First-principles data

DD-RSH-CAM run on CuAu-I AlGaAs2, N in an interstitial position (N_i), alloy with an ordered atomic arrangement finished: closest nitrogen–arsenic distance, charge state +1 = 1.78 Å, closest nitrogen–arsenic distance, charge state 0 = 1.81 Å, closest nitrogen–aluminum distance, charge state -1 = 1.78 Å